Computed values

We ran PBEsol on HSE06 geometries on Al on Si's site next to Be on Si's site in 4H-SiC [P63mc] (4H polytype, charge 0, spin 1/2, on the hexagonal site of Si and the quasi-cubic site of Si, about Cs symmetry, nucleus: Si with 4 C at 1.87 to 1.90 Å, 1.87 Å from the atom with the most spin, mean of 2 alike, the lower in isotropic coupling's size of 2 such) (remark: the ground state is unsure; a mean over unlike nuclei or directions; may be spin-contaminated) and found that its net spin on the atom (in its Voronoi cell) is 0.009 electrons.
When an O atom (bonded to 2 Ga and 1 Zn at 1.87 to 1.94 Å) in amorphous InGaZnO_x (In/Ga/Zn molar ratio 1/1/2) (quenched structure 7, no defects) is calculated with r²SCAN with semicore states (remark: such values missed their lab check; a learned potential made the glass), the quadrupole coupling C_Q of ¹⁷O is 5.00 MHz.
When F_i defect in amorphous In-Zn oxide, cation ratio In:Zn = 1:2 is calculated with DD-PBE0 (remark: a learned potential made the glass; not checked against measurements; a lower hop is often missed; one hop doesn't show how mobile it is), the standard deviation over sites of the lowest single-hop barrier (charge -1, F moves to another place) is 0.39 eV.
When Mn diffusing by the vacancy mechanism in tetragonal IrO2 (iridium(IV) oxide) [P4_2/mnm] (Ir-site substitutional–vacancy pair, vacancy also on the Ir site) is calculated with PBEsol on r²SCAN geometries (remark: not checked against measurements; a saddle isn't fully relaxed; a lower path may be missing; activation energies built on it missed their lab check), the migration barrier (in all three dimensions) is 4.31 eV and the top of the highest hop in which the guest moves (above the lowest guest-vacancy pair) is 2.93 eV.
We ran r²SCAN-D4/SMD//B3LYP-D4 on the Si-N cleavage reaction in silicon nitride wet etching by aqueous OH⁻ (model cluster Si(OH)3-NHSiH3) (etchant at 1 mol/L, no additional explicit waters, associative path) (remark: this method missed its lab check; the change with temperature is unreliable; with so few waters the barrier may be far off; ωB97M-V's Si-N barriers are far below those from measured etch rates) and found that its log10 of the Eyring rate per bond in s⁻¹ (80 °C, 1 mol/L of etchant) is 2.4.
When the reaction H2(g) + C2H5* → H* + C2H6(g) (exchange with a surface group; the molecule's H atom bonds to the surface group's C atom, and the rest of the molecule stays on the surface) at a surface Ga atom on GaN (11-20) surface, otherwise clean (neighbouring N atom carrying H, lateral cell area 1.14 nm²) is calculated with r²SCAN+rVV10 (remark: not checked against measurements), the activation barrier (from the adsorbed state) is 1.07 eV, the transition-state energy (relative to the separated reactants) is 0.88 eV, the reverse barrier (from the adsorbed products) is 1.05 eV and the overall barrier (largest rise from any state to a later one, desorption included) is 1.07 eV.
We ran rev-vdW-DF2 on outward diffusion of N at the Si-terminated tetragonal MoSi2(112) surface (the most weakly bound atom of an adsorbed layer of 4.8 N atoms/nm² (4 per cell), with the others left on the surface, from its most stable site 2.15 to 4.3 Å deep to that up to 2.15 Å deep) (remark: not checked against measurements; not the effective barrier, as the route passes a lower minimum that would trap the atom) and found that its energy of the saddle point relative to the starting site (without zero-point energy) is 0.56 eV.
We ran CCSD(T)//ωB97X-D3(BJ) on the gas-phase conversion of Zr(CH3O)Cl3 to Zr(CH3O)2Cl2 via protonolysis by CH3OH with release of HCl (remark: the same calculation in ωB97M-V missed its lab check on transition metals' reaction enthalpies) and found that its reaction enthalpy at 298 K is 5.4 kJ/mol.
We ran r²SCAN on wurtzite AlN alloyed with Zn and Ti at 8.33% and 8.33% of the cation sites, respectively (biaxially strained (-2%) (0001) film, single Al40Zn4Ti4N48 SQS, coherent polarization reversal through the layered hexagonal phase) (remark: not checked against measurements) and found that its switching barrier is 513.4 meV per formula unit, its energy of the reversed state relative to the start, with the dopants left in place is 4.3 meV per formula unit and its spontaneous polarization (half the charge switched along c) is 140.4 μC/cm².
We ran HSE06 on vanadium (V, which isn't a vacancy) on Zr's site in monoclinic ZrO2 [P21/c] (charge -2, spin 3/2, about C1 symmetry, nucleus: V with 6 O at 2.05 to 2.30 Å, part of the defect and with the most spin) (remark: not checked against measurements) and found that its quadrupole coupling eQVzz/h of ⁵¹V is 1.11 MHz and its field-gradient asymmetry η is 0.60.
When gaseous Si(NEt2)(OMe)3 (name: (diethylamino)trimethoxysilane) is calculated with binary-encounter-Bethe (BEB) theory on G0W0 levels//ωB97X-D3(BJ) (remark: not checked against measurements), the total electron-impact ionization cross section at 70 eV is 31.2 Å², the total electron-impact ionization cross section at 100 eV is 30.7 Å², the total electron-impact ionization cross section at 200 eV is 24.8 Å², the total electron-impact ionization cross section at 500 eV is 14.7 Å² and the total electron-impact ionization cross section at 1000 eV is 8.96 Å².
We ran PBEsol (partly with r²SCAN force constants) + T-matrix and Boltzmann transport on La_In in wurtzite indium mononitride [P6_3mc] (neutral defects at 1e20 cm⁻³) (remark: the same calculation in r2SCAN missed its lab check; the host's gap nearly or wholly closes in this functional) and found that its mean phonon-defect scattering rate (0.5 THz) is 0.057 ns⁻¹, its mean phonon-defect scattering rate (1 THz) is 1.0 ns⁻¹, its mean phonon-defect scattering rate (1.5 THz) is 8.2 ns⁻¹, its mean phonon-defect scattering rate (2 THz) is 68 ns⁻¹, its mean phonon-defect scattering rate (3 THz) is 30 ns⁻¹ and its mean phonon-defect scattering rate (4 THz) is 12 ns⁻¹.